First-principles data

Calculations on S10 Sn1 Zr4 (C2/m) with r2SCAN+D3(BJ) yield a hole mass (harmonic mean over directions) of 0.877 m_e.

With SevenNet-l3i5 (machine-learned potential), we obtain for Ir7NiGe4 (C2/m) a lowest optical phonon at the zone centre (negative if imaginary) of 48.25 cm⁻¹.

Calculations on TiZrCN (R3m) (-0.8% uniaxial strain along [1-100]) with DFT-r2SCAN yield a mean transverse strain of 0.174 %.

With DFT-HSE06, we obtain for Al1 As1 Ba2 Sn1 (P2$_{1}$/m) a computed smallest direct gap of 0.814 eV.